{"formula": "H2O(ad) + O(ad) → 2 OH(ad) on (110)-oriented Mo", "xc": "harmonic transition-state theory on RPBE//rev-vdW-DF2", "log10(k_rev/s⁻¹) at 300 °C, per site at unit coverages": 9.2}